First-principles data

Formula & System & Functional & Remark & Result \\
\hline
aqueous cleavage of the Si-O bond of Si(C₂H₅)(CH₃)₂-OSiH₃ (a cluster model of a silylated oxide or low-k film) by F⁻ & microsolvated by 3 extra waters, 1 mol/L etchant, associative route & ωB97M-V/SMD//B3LYP-D4 & this method missed its lab check & electronic energy of the pre-reaction complex with respect to the separated reactants -29.8 kJ/mol; relative electronic energy of TS1 (Si–F bond forming, separated reactants = 0) 16.3 kJ/mol; relative electronic energy of the adduct intermediate (separated reactants set to zero) 4.0 kJ/mol; electronic energy change from the isolated reactants to transition state 2 (Si-O bond dissociation) 9.0 kJ/mol; electronic energy change from the isolated reactants to the product complex -3.2 kJ/mol \\
aqueous cleavage of the Ga-O bond of Ga(OH)2(H2O)-OSn(OH)3 (a cluster model of an oxide of In, Ga, Zn or Sn, such as IGZO or ITO) by H2O2 (keeping its O-O bond) & pathway with the entering group first bound to the metal, at 1 M etchant with 3 more explicit waters & ωB97M-V/SMD//B3LYP-D4 & this method missed its lab check; includes the metal's uptake of water; the metal may hold too few waters; forms with a further bridge, which can be much lower, were left out & electronic energy of the pre-reaction complex with respect to the separated reactants -147.9 kJ/mol; E_elec rel. to isolated reactants (TS1, Ga-O formation/H transfer) -108.0 kJ/mol; electronic energy change from the isolated reactants to transition state 2 (Ga-O bond dissociation) -98.4 kJ/mol; electronic energy change from the isolated reactants to the product complex -108.8 kJ/mol \\
Si-Si cleavage reaction between F⁻(aq) and the Si(SiH₃)(OH)₂-SiH₃ cluster model of silicon & 1 further explicit water, etchant at 1 mol/L, associative path & ωB97M-V/SMD//B3LYP-D4 & this method missed its lab check; with so few waters the separated reactants lie too high, so the etchant seems too reactive & electronic energy of the pre-reaction complex with respect to the separated reactants -62.4 kJ/mol; relative electronic energy of TS1 (Si–F bond forming, separated reactants = 0) -50.4 kJ/mol; first-intermediate (adduct) electronic energy relative to the free reactants -61.2 kJ/mol; electronic energy of TS2 (Si–Si bond cleavage) relative to separated reactants -43.5 kJ/mol; electronic energy ΔE of intermediate 2 (after bond scission, with a new group bound to the centre) referenced to the free reactants -56.0 kJ/mol; electronic energy of the third saddle point (H transfer) relative to the separated-reactant limit -41.1 kJ/mol \\
the aqueous oxidation of the Ge-Si bond of GeH(OH)2-SiH3 (a cluster model of SiGe) by H2O2 with HCl & 3 further explicit waters, etchant at 1 mol/L, its parts already together, multistep oxidation & ωB97M-V/SMD//B3LYP-D4 & this method missed its lab check & electronic energy of the pre-reaction complex with respect to the separated reactants -51.6 kJ/mol; electronic energy of the first saddle point (Si–O bond making with 2 H transfers) relative to the separated-reactant asymptote -2.6 kJ/mol; electronic energy of the first intermediate relative to the separated reactants (with the bond whole) -9.5 kJ/mol; electronic energy of the second intermediate relative to the separated reactants (with the bond broken and nothing in its place) -30.4 kJ/mol; relative electronic energy of TS3 (transfer of 3 H, separated reactants = 0) -3.0 kJ/mol; electronic energy of the third intermediate relative to the separated reactants (with the bond broken and nothing in its place) -66.7 kJ/mol \\
aqueous cleavage of the Si-C bond of Si(OH)2-CH2 in the ring Si(OH)2CH2(SiH2CH2)2 (a cluster model of SiC or SiCO) by HF & microsolvated by 3 extra waters, 1 mol/L etchant, associative route & ωB97M-V/SMD//B3LYP-D4 & this method missed its lab check & electronic energy of the pre-reaction complex with respect to the separated reactants -32.3 kJ/mol; electronic energy of the first saddle point (Si–F bond making with 2 H transfers) relative to the separated-reactant asymptote 29.9 kJ/mol; relative electronic energy of the adduct intermediate (separated reactants set to zero) 14.8 kJ/mol; ΔE‡_elec (separated reactants → TS2, Si–C bond rupture, 2 × H transfer) 116.0 kJ/mol; electronic energy change from the isolated reactants to the product complex -137.3 kJ/mol \\
aqueous-phase rupture of the Hf–N linkage in Hf(OH)₃-NH₂, a molecular model of surface-oxidised hafnium nitride, by H₂O₂ whose O–O bond stays unbroken & pathway with the entering group first bound to the metal, at 1 M etchant with 3 more explicit waters & ωB97M-V/SMD//B3LYP-D4 & this method missed its lab check; includes the metal's uptake of water; the metal may hold too few waters & electronic energy of the pre-reaction complex with respect to the separated reactants -193.8 kJ/mol; relative electronic energy of TS1 (Hf–O bond forming, separated reactants = 0) -167.1 kJ/mol; ΔE_elec of Int1 (incoming non-aqua ligand coordinated to the metal, bond not yet cleaved) relative to infinitely separated reactants -179.7 kJ/mol; second-step (2 H transfers) transition-state electronic energy relative to the reactants at infinite separation -144.7 kJ/mol; ΔE_el of INT2 vs. separated reactants (scissile bond intact, new non-aqua ligand on the metal) -205.0 kJ/mol; relative electronic energy of TS3 (transfer of 2 H, separated reactants = 0) -171.9 kJ/mol \\
wet-etch step in which aqueous HF₂⁻ breaks the Ti-O bond of the TiO₂ cluster model Ti(OH)₂F-OTi(OH)₃ & pathway with the entering group first bound to the metal, at 1 M etchant with 3 more explicit waters & ωB97M-V/SMD//B3LYP-D4 & this method missed its lab check; includes the metal's uptake of water; the metal may hold too few waters; forms with a further bridge, which can be much lower, were left out & electronic energy of the pre-reaction complex with respect to the separated reactants -91.2 kJ/mol; relative electronic energy of TS1 (Ti–F bond forming, separated reactants = 0) -75.7 kJ/mol; ΔE_elec of Int1 (incoming non-aqua ligand coordinated to the metal, bond not yet cleaved) relative to infinitely separated reactants -138.3 kJ/mol; ΔE(TS3, Ti–O cleavage) relative to isolated reactants -112.8 kJ/mol \\
the aqueous oxidation of the Ge-Ge bond of GeH(GeH3)2-GeH3 (a cluster model of germanium) by peracetic acid with HF & 3 further explicit waters, etchant at 1 mol/L, its parts already together, one-step oxidation & ωB97M-V/SMD//B3LYP-D4 & this method missed its lab check & electronic energy of the pre-reaction complex with respect to the separated reactants -37.4 kJ/mol; electronic energy change from the isolated reactants to the product complex -390.6 kJ/mol \\
F⁻-induced scission of the Sn–O bond of SnF₃-OSi(OH)₃ (a model cluster for Sn silicate) in water & pathway with the entering group first bound to the metal, at 1 M etchant with 3 more explicit waters & ωB97M-V/SMD//B3LYP-D4 & this method missed its lab check; includes the metal's uptake of water; the metal may hold too few waters; forms with a further bridge, which can be much lower, were left out & electronic energy of the pre-reaction complex with respect to the separated reactants -234.7 kJ/mol; electronic energy of the first saddle point (Sn–F bond making with 2 H transfers) relative to the separated-reactant asymptote -171.7 kJ/mol; ΔE_elec of Int1 (incoming non-aqua ligand coordinated to the metal, bond not yet cleaved) relative to infinitely separated reactants -255.8 kJ/mol; E_el(TS2, H transfer) − E_el(separated reactants) -218.9 kJ/mol; ΔE_el of INT2 vs. separated reactants (scissile bond intact, new non-aqua ligand on the metal) -228.6 kJ/mol; electronic energy change from the isolated reactants to the product complex -238.3 kJ/mol \\
the aqueous cleavage of the Si-Cl bond of Si(SiH3)3-Cl (a cluster model of silicon after a halogen's etch) by HF & no further explicit waters, etchant at 1 mol/L, direct path with no adduct & ωB97M-V/SMD//B3LYP-D4 & this method missed its lab check & electronic energy of the pre-reaction complex with respect to the separated reactants -5.9 kJ/mol; ΔE(TS) from separated reactants, Si–F formation, Si–Cl cleavage, H transfer 120.3 kJ/mol; electronic energy change from the isolated reactants to the product complex -12.7 kJ/mol \\
Si–Si cleavage step in silicon wet etching by aqueous HF with H₃O⁺ (cluster model SiH₂(OH)-SiH₃) & 3 additional explicit water molecules, 1 M preassociated etchant, associative pathway & ωB97M-V/SMD//B3LYP-D4 & this method missed its lab check & electronic energy of the pre-reaction complex with respect to the separated reactants -38.1 kJ/mol; electronic energy of the first saddle point (Si–F bond making with 3 H transfers) relative to the separated-reactant asymptote -10.3 kJ/mol; relative electronic energy of the adduct intermediate (separated reactants set to zero) -54.4 kJ/mol; ΔE(TS2) relative to separated reactants, Si-Si bond cleavage with 3 H transfers 47.2 kJ/mol; electronic energy change from the isolated reactants to the product complex -157.6 kJ/mol \\
aqueous oxidation of the Si-Si bond of SiF3-SiF3 (a cluster model of silicon) by peracetic acid & stepwise oxidative pathway, 1 M etchant, 3 added explicit waters & ωB97M-V/SMD//B3LYP-D4 & this method missed its lab check & electronic energy of the pre-reaction complex with respect to the separated reactants -58.4 kJ/mol; relative electronic energy of TS1 (Si–O bond forming, separated reactants = 0) -60.9 kJ/mol; electronic energy of the first intermediate relative to the separated reactants (with the bond whole) -77.6 kJ/mol; E_el(TS2, Si–O forming) − E_el(separated reactants) -60.5 kJ/mol; electronic energy of the second intermediate relative to the separated reactants (with the bond whole) -77.8 kJ/mol; electronic energy of the third saddle point (H transfer) relative to the separated-reactant limit -76.9 kJ/mol \\